Calculated properties

Formula	Symmetry	Functional	Result	experiment
zircon-type ErO4V	-	revTPSS	lattice parameter a 7.098 Å; cell parameter along the c axis 6.241 Å	a = 7.101, c = 6.274 Å (X-ray powder diffraction)
niobium selenide NbSe3	P21/m	MS2	G (polycrystalline average) 18.9 GPa; tensile modulus (isotropic) 46.2 GPa; Poisson's ratio (polycrystalline average) 0.222; elastic stiffness c11 23.4 GPa; elastic stiffness c12 7.9 GPa; elastic stiffness c13 14.3 GPa	Young's modulus 250 GPa (298 K, along chain axis, vibrating reed)